{"compound": "one H2O molecule on free-standing monolayer h-BN with a 13-atom hole (the three rings about one B) whose 9 rim atoms each carry one H", "system": "at the transition state for passing through", "method": "HSE06-D3(BJ) on r2SCAN+rVV10 geometries", "calculated band gap at Γ for a periodic sheet of 92 atoms [eV]": 5.11}